Q: What does r2SCAN give for yttrium magnesium nickel germanide (Y2MgNi3Ge4) [#115]?
A: The real part ε_1 of the complex permittivity for 633 nm light is 0.46 and the absorptive part ε_2 of the complex permittivity for 633 nm light is 14.

Q: What does r2SCAN give for scandium hafnium titanium arsenide (Sc2HfTiAs4) [#10]?
A: The stiffness matrix element C11 is 185 GPa, the stiffness matrix element C12 is 45.7 GPa, the stiffness matrix element C13 is 67.7 GPa, the stiffness matrix element C22 is 193 GPa, the stiffness matrix element C23 is 68.5 GPa and the stiffness matrix element C33 is 173 GPa.

Q: What does r²SCAN+U give for magnesium vanadium oxide (MgV3O8) [#15]?
A: The average QTAIM atomic volume of Mg is 4.8 Å³, the average QTAIM atomic volume of V is 7.4 Å³ and the average QTAIM atomic volume of O is 15.2 Å³.

Task: estimate the r2SCAN result for mercury phosphide (HgP2) [#96].
Answer: energy separation ΔE to the next valence band 0.00 eV

Q: What does r2SCAN give for Au2ZnGa intermetallic [#15]?
A: The worst-axis ρ_0λ is 12.7 ×10⁻¹⁶ Ω m².

Task: estimate the r2SCAN result for BaSb2B2O7 [#155].
Answer: K/G 2.29, longitudinal wave velocity 5.03 km/s, transverse acoustic velocity 2.64 km/s, mean acoustic wave velocity 2.96 km/s, Debye characteristic temperature 367 K and glass limit of κ_lat 1.0 W m⁻¹ K⁻¹

Task: estimate the r2SCAN result for Sc8IrPd2 intermetallic [#12].
Answer: volume-specific absorption cross-section σ_abs/V of a small sphere in H₂O (400–700 nm) 18 μm²/μm³ and volume-specific absorption cross-section σ_abs/V of a small sphere in H₂O (700–1350 nm) 5.6 μm²/μm³

Task: estimate the r2SCAN result for YScCuIn [F-43m].
Answer: average QTAIM atomic volume of Y 16.7 Å³, average QTAIM atomic volume of Sc 13.3 Å³, average QTAIM atomic volume of Cu 24.6 Å³ and average QTAIM atomic volume of In 33.5 Å³